RuIr (P4/mmm, no. 123) by PW91 => DOS within ~0.2 eV of E_F 0.949 states/eV per atom, mean Fermi speed 6.785 10⁵ m/s
SrCd (Pm-3m) by PW91 => DOS within ~0.2 eV of E_F 0.747 states/eV per atom, mean Fermi speed 5.562 10⁵ m/s
AuAlTe2 (P-3m1, no. 164) by r2SCAN meta-GGA => DOS within ~0.2 eV of E_F 0.326 states/eV per atom, mean Fermi speed 6.193 10⁵ m/s
B2 RuAl (Pm-3m), -0.75% biaxial strain in the (111) plane by DFT (PBEsol) => DOS within ~0.2 eV of E_F 0.767 states/eV per atom, mean Fermi speed 5.726 10⁵ m/s, total energy per atom referenced to zero strain 2.183 meV atom⁻¹, half-trace of the in-plane stress tensor (compression negative) -3.448 GPa
HfSTe (P3m1), -2% uniaxial strain along [11-20] by DFT-LDA => DOS within ~0.2 eV of E_F 0.268 states/eV per atom, mean Fermi speed 4.264 10⁵ m/s
Nb2CGe (P6_3/mmc, no. 194), fixed Nb2CIn cell by r2SCAN meta-GGA => DOS within ~0.2 eV of E_F 0.506 states/eV per atom
GeSi3C3Sn (Cm), +2.25% biaxial strain in the (001) plane by DFT-LDA => DOS within ~0.2 eV of E_F 0.072 states/eV per atom
FeCoPtNi (Pmm2, no. 25), +1.6% uniaxial strain parallel to [010] by r2SCAN meta-GGA => DOS within ~0.2 eV of E_F 0.802 states/eV per atom, mean Fermi speed 3.250 10⁵ m/s, spin polarization near the Fermi level -62.66 %, highest spin magnetic moment among all atomic sites 3.044 Bohr magnetons